First-principles data

CsPd2P2 in Cmcm, No. 63 by PBEsol -> E_form -0.6 eV per atom
Cu3ZnSb2 in P-4m2, No. 115 by r2SCAN -> E_form 0.1 eV per atom
scheelite-type LaAsO4 by r2SCAN -> E_form -2.6 eV per atom; vs experimental value: LaAsO4 (P21/c): formation enthalpy = -1556.9 kJ/mol (298 K)
Ca3Mn2B10 in P2/m, No. 10, no spin by r2SCAN -> E_form -0.3 eV per atom
K2Ca2CuO2(CO3)2 in Fmmm, No. 69 by r2SCAN -> E_form -2.1 eV per atom
Ca3(CO2)(SO4)3 in C222, No. 21 by r2SCAN -> E_form -2.2 eV per atom
Co2NiP in I-4, No. 82 by r2SCAN -> E_form -0.3 eV per atom
Lu2MgBi3 in P63/mcm, No. 193 by r2SCAN -> E_form -0.6 eV per atom
dolomite-type BaTi(BO3)2 by PBE -> E_form -2.8 eV per atom
AgCoCl3 in R-3c by r2SCAN -> E_form -0.8 eV per atom
ZrSiSb in I4/mmm, No. 139 by r2SCAN -> E_form -0.6 eV per atom
NaBH4 in P42/nmc, No. 137 by HSE06 -> E_form -0.4 eV per atom; vs experimental value: NaBH4 (Fm-3m): formation enthalpy = -183.38 kJ/mol (298 K)
SnNb3S6 in P6322, No. 182 by PBE -> E_form -1.1 eV per atom
Cs3EuCl6 in P21/c, No. 14 by PBE -> E_form -2.1 eV per atom
Sr2MgP2 in Pnma, No. 62 by r2SCAN -> E_form -1.2 eV per atom
ScTaOs2 in Fm-3m, No. 225 by r2SCAN -> E_form -0.6 eV per atom